DFT results

## Cs2NaMnF6 (C2/m)
r2SCAN+U results
average net Bader charge per Cs atom: 0.92 e
average net Bader charge per Na atom: 0.90 e
average net Bader charge per Mn atom: 2.03 e
average net Bader charge per F atom: -0.80 e

## Rb3HgMn2Br9 (No. 164)
r2SCAN+U+rVV10 results
NN Mn–Br separation: 2.66 Å
NN Hg–Br separation: 2.77 Å
NN Rb–Br separation: 3.80 Å

## TaNb2Zn (No. 99)
r2SCAN meta-GGA results
interband part of Im ε(ω) at a photon energy of 3 eV: 22
interband part of Im ε(ω) at a photon energy of 5 eV: 13

## Rb2S2O3·H2O (No. 12)
HSE06 hybrid DFT results
calculated smallest valence-to-conduction band separation at the same k-point: 4.91 eV
calculated band-gap energy (incl. SOC): 4.81 eV